First-principles data

Crystal	Symmetry	Case	Method	Remark	V/N [Å³ per atom]
Na2ThAs2	P-3m1, No. 164	-	r2SCAN meta-GGA	-	26.4
BiAsTe	C2/m, No. 12	pressure: 1 GPa	r2SCAN+D3(BJ)	-	30.6
HfZrNiGa3	R3m, No. 160	-	optPBE-vdW	-	16.4
Ba2Y2Li3Ag	I4mm, No. 107	-	r2SCAN meta-GGA	-	31.4
Al4AuCu	I422, No. 97	-	PET-MAD-S 1.6 (machine-learned potential)	-	15.9
ScAgSSe	R3m	-	DFT (PBEsol)	-	21.5
TiCu3S4	I-42m	-	vdW-DF3-opt2	-	18.3
ScRuZn2	I4/mmm, No. 139	-	rev-vdW-DF2	-	15.0
Na2PbGeCl6	R3, No. 146	-	HSE06 hybrid DFT	-	30.0
Pb4SnS3TeSe	Imm2, No. 44	-	r2SCAN meta-GGA	doubtful: the cells may differ in a second way, such as a distortion that only some of them made, so their differences needn't come from the stated change	28.7
Sr2TaNbO7	Cm, No. 8	-	r2SCAN meta-GGA	-	17.8
Au2N2C2SO	Pm, No. 6	(001) plane strained biaxially by +3%	rVV10	-	18.5
BaMgO2	P3121, No. 152	-	DFT (PBEsol)	-	16.7
RuCu8	I4/mmm, No. 139	-	r2SCAN+rVV10	-	11.6
HfPdAgAl	F-43m, No. 216	-	r2SCAN meta-GGA	-	16.9
Cs2PtF4Cl2	I4/mmm, No. 139	-1% [001] uniaxial strain	r2SCAN+SOC	-	22.8